DFT results

r2SCAN gives orthorhombic As2BaCdSr in Cmc21 (remark: doubtful) a mean electronic relative permittivity of 9.139 and a long-wavelength refractive index (mean over directions) of 3.023.